O12TiV4 in No. 198
functional: r²SCAN+U
shear modulus: 32 GPa
Young's modulus: 82 GPa

Al4Ba5Ge2O7 in No. 163
functional: DFT (r2SCAN)
shear modulus: 30 GPa
Young's modulus: 76 GPa

AgCa2Si2 in No. 12
functional: DFT-PBEsol
shear modulus: 42 GPa
Young's modulus: 103 GPa

Se3Tl2 in No. 166
functional: r²SCAN+rVV10
shear modulus: 11 GPa
Young's modulus: 31 GPa

Al2LiTe4 in No. 164
functional: r²SCAN+rVV10
shear modulus: 11 GPa
Young's modulus: 28 GPa

Cu5S7SbSi in No. 1
functional: DFT (r2SCAN)
shear modulus: 30 GPa
Young's modulus: 80 GPa

RbHf3TiN5 in P3m1
functional: DFT (r2SCAN)
shear modulus: 94 GPa
Young's modulus: 237 GPa

Y4Rh3Pt9 in I4/mmm
functional: DFT (r2SCAN)
shear modulus: 80 GPa
Young's modulus: 210 GPa

Sn3GeTe4 in R3m
functional: r²SCAN+rVV10
shear modulus: 23 GPa
Young's modulus: 58 GPa

O4PdRu in No. 10
functional: DFT (r2SCAN)
shear modulus: 99 GPa
Young's modulus: 259 GPa

Al2InSb3 in No. 44
functional: r²SCAN+rVV10
shear modulus: 29 GPa
Young's modulus: 73 GPa

Ba2FNi8O31Sr2V8 in No. 1
functional: r²SCAN+U
shear modulus: 49 GPa
Young's modulus: 127 GPa

BO3Sc in No. 62
functional: DFT (r2SCAN)
shear modulus: 79 GPa
Young's modulus: 205 GPa

HN5Zr4 in No. 79
functional: DFT (r2SCAN)
shear modulus: 137 GPa
Young's modulus: 339 GPa

GeNb3 in No. 1
functional: DFT (r2SCAN)
shear modulus: 60 GPa
Young's modulus: 162 GPa

IrK7LaO24Ta7 in No. 1
functional: DFT (r2SCAN)
shear modulus: 121 GPa
Young's modulus: 303 GPa

Si4TaW in No. 123
functional: DFT (r2SCAN)
shear modulus: 184 GPa
Young's modulus: 429 GPa

OSb2Zr4 in No. 139
functional: DFT (r2SCAN)
shear modulus: 26 GPa
Young's modulus: 72 GPa

AgAlAsFO4 in No. 15
functional: r²SCAN+rVV10
shear modulus: 31 GPa
Young's modulus: 85 GPa

Ag3EuIr3MgO32S8 in No. 12
functional: DFT (r2SCAN)
shear modulus: 29 GPa
Young's modulus: 76 GPa

NaPO3 in P-1
functional: DFT (r2SCAN)
shear modulus: 28 GPa
Young's modulus: 70 GPa

Mg5Nb4O15 in No. 1
functional: DFT (r2SCAN)
shear modulus: 89 GPa
Young's modulus: 226 GPa

B2Co5Ge in No. 140
functional: DFT (r2SCAN)
shear modulus: 90 GPa
Young's modulus: 237 GPa

GeO4Ti in No. 13
functional: DFT (r2SCAN)
shear modulus: 119 GPa
Young's modulus: 308 GPa